Calculated properties

Q: What does r2SCAN+U give for Cu2CoB2O6 in P21/c?
A: The distance to the next valence band of its spin is 0.00 eV.

Task: estimate the r2SCAN result for CsFeIO<sub>6</sub> in P312, trigonal.
Answer: distance to the next valence band of its spin 0.26 eV

Q: What does r2SCAN+rVV10 give for NpHI<sub>6</sub> in C2/m, monoclinic?
A: The distance to the next valence band of its spin is 0.34 eV.

Task: estimate the r2SCAN+U result for CuMnP<sub>2</sub>O<sub>7</sub> in C2, monoclinic.
Answer: distance to the next valence band of its spin 0.47 eV